First-principles data

| formula | space group | functional | remark | total magnetic moment per atom [μ_B/atom] |
|---|---|---|---|---|
| Al3CuEr3Ge2 | P-62m | r2SCAN | 4f moments left out | 0.00 |
| CaNbO3 | Pnma | r²SCAN+rVV10 | - | 0.00 |
| ZnNdAsO | P4/nmm | r2SCAN | 4f moments left out | 0.00 |
| La3Ni3Al | Cmcm | r2SCAN | - | 0.00 |
| Hf5NaTe10 | P-1 | r²SCAN+rVV10 | - | 0.00 |
| CrCs2H5 | P4/mmm | r²SCAN+rVV10 | - | 0.00 |
| Ag2BaO2 | I4_1/amd | r²SCANh | - | 0.00 |
| Ga2Ta3 | P4/mbm | r²SCAN+rVV10 | - | 0.00 |
| Ba3Ho4O9 | R32 | r²SCAN+rVV10 | 4f moments left out | 0.00 |
| cubic perovskite barium metasilicate | - | HSE06 | - | 0.00 |
| InRhCe | P-62m | r2SCAN | the magnetic order is undecided | 0.31 |
| Nb2IrB2 | Pnnm | r2SCAN | - | 0.00 |
| TiMg4N4 | P-1 | r²SCAN+rVV10 | - | 0.00 |
| Ba3Fe3Ge2NbO14 | P321 | r²SCANh | the magnetic order is undecided | 0.22 |
| Pt3Nb | I4/mmm | r2SCAN | - | 0.00 |
| Rh4La2Sb3 | Cmce | r2SCAN | - | 0.00 |